Q: What does r²SCAN+rVV10 give for a bilayer of BiTeBr (Te-Bi-Br from the bottom) sliding from AbC AbC to AbC BcA stacking (sites lettered from the bottom, anions in capitals) (remark: not checked against measurements)?
A: The barrier to interlayer sliding from the AbC BcA stacking order is 16.43 meV per unit cell and the maximum lateral shear stress between the layers, starting from AbC AbC stacking is 271 MPa.